Computed values

double perovskite LiLa₂RuO₆, biaxially strained by -1.5% in the (100) plane by PET-OMat-S (machine-learned potential) (remark: not the ground state) => ΔE vs. the undeformed cell 3.245 meV atom⁻¹, average in-plane stress (tensile positive) -2.783 GPa
Ga₂SeS, freestanding sheet by DFT (LDA) => theoretical lowest direct band-gap energy E_dir 2.394 eV
orthorhombic MnP (#62), -1.5% uniaxial strain parallel to [010] by DFT (PBE) => longest P bond length in the first coordination shell 2.608 Å, ⟨ε⊥⟩ 0.318 %
CoCd (#187), with the lattice vectors of CoZn by optB86b-vdW => magnetic moment per atom 0.5 μ_B/atom